Computed values

| Formula | Space group | System | Method | Remark | Result |
|---|---|---|---|---|---|
| Sr₂FeTaO₆ | P2₁/c, monoclinic | element: Fe | PBEsol+U+V | - | mean Hubbard parameter U from linear-response calculations 6.28 eV; linear-response inter-site V averaged over the ligands 1.33 eV; d-projected weight at the valence-band maximum (VBM) within PBEsol+U+V 6 % |
| Fe₈Al₂Si | R3̄m, rhombohedral | - | DFT-r2SCAN | 54% if the elements aren't told apart | relative area of the most exposed facet family in the Wulff construction 27 % |
| Nb2B | I4/mcm | (101) surface | DFT-r2SCAN | - | E_vac − EF 3.38 eV |
| YCrO3 | Pnma | - | DFT-r2SCAN | - | lowest optical phonon frequency at Γ 111 1/cm |
| Co9Si4B2 | I-42m | - | DFT-r2SCAN | - | modulus of rigidity (G) 121 GPa; tensile modulus 311 GPa |
| Ta₅Al₃C | P6₃/mcm, hexagonal | - | DFT-r2SCAN | - | cell volume per atom 15.4 Å³ per atom |
| In4GeS4 | Pa-3 | interstitial Ga | r2SCAN, against HSE06's band edges | - | depth of the deepest CTL from the closest band edge 0.97 eV |
| Ag3P11 | Cm | (001) surface | DFT-r2SCAN | - | surface energy γ 0.49 J m-2 |
| ZrMn₂ | P6₃/mmc, hexagonal | double counting: fixed, kelvin: 600 | r2SCAN+DMFT at 600 K with a fixed double counting | - | magnetic-ion contribution to the states at the poorer edge of the DMFT gap (0 if there is no gap or a wide band sets it) 0.00 % |
| Bi₂Mg₄O₉ | P3̄c1, trigonal | Bi-site Zr (Zr_{Bi}) | r2SCAN, against HSE06's band edges | - | defect donor level below the conduction band edge 1.78 eV; acceptor level position above Ev 1.11 eV; depth of the deepest CTL from the closest band edge 1.11 eV |
| PdCu₇ | Fm3̄m, cubic | - | DFT-r2SCAN | - | crystal density 9.57 g/cm^3; energy above the lowest-energy combination of other phases 6 meV/atom; cohesion energy 3.97 eV atom⁻¹; D(EF) 0.26 per eV per atom |
| Sr₃Co₂O₆ | R3̄c, rhombohedral | - | r2SCAN+rVV10 | - | formation enthalpy -2.36 eV atom⁻¹ |